Calculated properties

formula; symmetry; system; functional; result
ordered ZnTe0.75Se0.25; P-43m, No. 215; Tl_{Zn}; the study of a defect (r2SCAN+rVV10, against HSE06's band edges); ΔEf of the defect at midgap under optimal growth conditions for its formation 1.03 eV
Y3Ga5O12; Ia-3d; interstitial Be; the study of a defect (r2SCAN, against HSE06's band edges, with one trapped carrier's self-interaction removed); "ΔEf of the defect at midgap under optimal growth conditions for its formation 0.69 eV; interstitial E_f at EF = Eg/2 (elemental chemical potential) -1.62 eV"
CdI2-type SiS2; P-3m1; N on S's site; the study of a defect (r2SCAN+rVV10, against HSE06's band edges, with one trapped carrier's self-interaction removed); ΔEf of the defect at midgap under optimal growth conditions for its formation 2.46 eV
Cu2HgSiTe2S2; C2; interstitial S; the study of a defect (r2SCAN, against HSE06's band edges); "ΔEf of the defect at midgap under optimal growth conditions for its formation 2.05 eV; interstitial E_f at EF = Eg/2 (elemental chemical potential) 1.05 eV"
SrCa2O3; P-3m1; interstitial Mg; the study of a defect (r2SCAN, against HSE06's band edges); "ΔEf of the defect at midgap under optimal growth conditions for its formation 1.13 eV; interstitial E_f at EF = Eg/2 (elemental chemical potential) 1.02 eV"
Ti3Zn2O8; P63mc, No. 186; Al_{i}; the study of a defect (r2SCAN, against HSE06's band edges, with one trapped carrier's self-interaction removed); "ΔEf of the defect at midgap under optimal growth conditions for its formation -2.40 eV; interstitial E_f at EF = Eg/2 (elemental chemical potential) -5.95 eV"
Be3ZnSe4; P-43m, No. 215; Sb_{Se}; the study of a defect (r2SCAN, against HSE06's band edges, with one trapped carrier's self-interaction removed); ΔEf of the defect at midgap under optimal growth conditions for its formation 1.48 eV
minium (red lead); -; Ni_{i}; the study of a defect (r2SCAN, against HSE06's band edges); "ΔEf of the defect at midgap under optimal growth conditions for its formation 2.50 eV; interstitial E_f at EF = Eg/2 (elemental chemical potential) 0.77 eV"
wurtzite indium antimonide; P63mc, No. 186; Zn_{i}; the study of a defect (r2SCAN+rVV10, against HSE06's band edges); "ΔEf of the defect at midgap under optimal growth conditions for its formation 1.27 eV; interstitial E_f at EF = Eg/2 (elemental chemical potential) 1.27 eV"
Cu2In2TeS3; C2; interstitial Ag; the study of a defect (r2SCAN, against HSE06's band edges); "ΔEf of the defect at midgap under optimal growth conditions for its formation 1.38 eV; interstitial E_f at EF = Eg/2 (elemental chemical potential) 1.35 eV"
ScY3O6; R-3, No. 148; Vac_{O}; the study of a defect (r2SCAN, against HSE06's band edges); ΔEf of the defect at midgap under optimal growth conditions for its formation -0.65 eV
GaGeO3; P-31m, No. 162; Fe_{Ge}; the study of a defect (r2SCAN, against HSE06's band edges); ΔEf of the defect at midgap under optimal growth conditions for its formation 1.87 eV
bismuth sulfide (Bi2S3); Pnma, No. 62; H_{i}; the study of a defect (r2SCAN+rVV10, against HSE06's band edges); ΔEf of the defect at midgap under optimal growth conditions for its formation 0.52 eV
Sn2Ca5As6; Pbam, No. 55; H_{i}; the study of a defect (r2SCAN+rVV10, against HSE06's band edges); ΔEf of the defect at midgap under optimal growth conditions for its formation 1.16 eV
ordered Sb2Se2.25S0.75; P-1, No. 2; Ca_{Sb}; the study of a defect (r2SCAN+rVV10, against HSE06's band edges); ΔEf of the defect at midgap under optimal growth conditions for its formation 0.45 eV
Mg4CdSe5; P3m1; As on Se's site; the study of a defect (r2SCAN+rVV10, against HSE06's band edges); ΔEf of the defect at midgap under optimal growth conditions for its formation 0.98 eV
1T-ZrS2; P-3m1; Al on Zr's site; the study of a defect (r2SCAN+rVV10, against HSE06's band edges); ΔEf of the defect at midgap under optimal growth conditions for its formation 1.07 eV
cubic strontium titanate; -; O_{i}; the study of a defect (r2SCAN, against HSE06's band edges); "ΔEf of the defect at midgap under optimal growth conditions for its formation 2.72 eV; interstitial E_f at EF = Eg/2 (elemental chemical potential) 1.62 eV"
C5H7ON3S·3H2O; P-1, No. 2; Ga_{C}; the study of a defect (r2SCAN+rVV10, against HSE06's band edges); ΔEf of the defect at midgap under optimal growth conditions for its formation 2.65 eV
magnesium zirconate (MgZrO3); R3c, No. 161; Ne_{i}; the study of a defect (r2SCAN, against HSE06's band edges); "ΔEf of the defect at midgap under optimal growth conditions for its formation 2.54 eV; interstitial E_f at EF = Eg/2 (elemental chemical potential) 2.54 eV"
NbAg2KSe4; Ama2, No. 40; Zr_{Nb}; the study of a defect (r2SCAN+rVV10, against HSE06's band edges, with one trapped carrier's self-interaction removed); ΔEf of the defect at midgap under optimal growth conditions for its formation 0.47 eV
SnBeCu2Se4; I-4, No. 82; Cl_{i}; the study of a defect (r2SCAN, against HSE06's band edges); "ΔEf of the defect at midgap under optimal growth conditions for its formation 3.31 eV; interstitial E_f at EF = Eg/2 (elemental chemical potential) 1.59 eV"
α-TiY2O5; -; Fe_{i}; the study of a defect (r2SCAN, against HSE06's band edges); "ΔEf of the defect at midgap under optimal growth conditions for its formation 1.62 eV; interstitial E_f at EF = Eg/2 (elemental chemical potential) 1.62 eV"
Hg2MgTe3; Cc, No. 9; H_{i}; the study of a defect (r2SCAN+rVV10, against HSE06's band edges); ΔEf of the defect at midgap under optimal growth conditions for its formation 1.42 eV
monoclinic Cu2SiS3; -; Ni_{Si}; the study of a defect (r2SCAN, against HSE06's band edges); ΔEf of the defect at midgap under optimal growth conditions for its formation 1.01 eV
Sc11Nb3O24; P1; Li on Sc's site; the study of a defect (r2SCAN, against HSE06's band edges); ΔEf of the defect at midgap under optimal growth conditions for its formation 1.08 eV
monoclinic barium orthotitanate; -; F_{i}; the study of a defect (r2SCAN, against HSE06's band edges); "ΔEf of the defect at midgap under optimal growth conditions for its formation 0.83 eV; fluorine interstitial defect formation energy relative to the pure element, with the Fermi level at midgap -3.02 eV"
B1 zinc oxide; -; H_{i}; the study of a defect (r2SCAN, against HSE06's band edges); ΔEf of the defect at midgap under optimal growth conditions for its formation 0.87 eV
GaZn2CuTe4; I-42m, No. 121; Tl_{Zn}; the study of a defect (r2SCAN, against HSE06's band edges); ΔEf of the defect at midgap under optimal growth conditions for its formation 1.02 eV
ZnIn4P4S; R3m; interstitial Ca; the study of a defect (r2SCAN, against HSE06's band edges); "ΔEf of the defect at midgap under optimal growth conditions for its formation 0.94 eV; interstitial E_f at EF = Eg/2 (elemental chemical potential) -2.02 eV"
Bi2Si2O7; C2/m; interstitial As; the study of a defect (r2SCAN, against HSE06's band edges); "ΔEf of the defect at midgap under optimal growth conditions for its formation 1.97 eV; interstitial E_f at EF = Eg/2 (elemental chemical potential) 1.97 eV"
ordered Sn0.125Ge0.875Te; R3m, No. 160; Cu_{Sn}; the study of a defect (r2SCAN+rVV10, against HSE06's band edges); ΔEf of the defect at midgap under optimal growth conditions for its formation -0.09 eV